Simulation summary

## gaseous P(OH)(OiPr)2, name: hydroxydiisopropoxyphosphine
ωB97M-V//ωB97X-D3(BJ) results
cation energy change on optimisation from the neutral molecule's geometry: -1.13 eV

## gaseous Cr(CO)5(PH3), name: pentacarbonyl(phosphine)chromium
ωB97M-V//ωB97X-D3(BJ) results
cation energy change on optimisation from the neutral molecule's geometry: -0.46 eV